Computed values

## orthorhombic PbMgMn2F8 in Cmmm
r2SCAN+U results
electron effective mass m*: 1.00 m_0

## monoclinic Sr3Ge2As4 in P21/c
r2SCAN+rVV10 results
electron effective mass m*: 0.71 m_0

## Mg3Fe2O7 in Cmc21
r2SCAN+U results
electron effective mass m*: 17.00 m_0

## monoclinic C17H14FNO3 in P21
r2SCAN+rVV10 results
electron effective mass m*: 30.00 m_0

## hexagonal Na6MnSe4 in P63mc
r2SCAN+rVV10 results
electron effective mass m*: 0.29 m_0

## triclinic OsClF3 in P-1
r2SCAN+rVV10 results
electron effective mass m*: 4.20 m_0

## monoclinic CsRb3Ag2As2 in Pm
r2SCAN+rVV10 results
electron effective mass m*: 0.40 m_0

## trigonal GeSi in P-3m1
r2SCAN results
electron effective mass m*: 0.23 m_0

## rhombohedral Na4SmTm3Te8 in R-3m
r2SCAN+rVV10 results
electron effective mass m*: 0.49 m_0

## orthorhombic Na2LiSrBr5 in Cmc21
r2SCAN+rVV10 results
electron effective mass m*: 0.37 m_0

## rhombohedral Cs3Zn2CoF9 in R-3m
r2SCAN+U results
electron effective mass m*: 12.00 m_0

## monoclinic CsInP2O7 in P21/c
r2SCAN results
electron effective mass m*: 0.51 m_0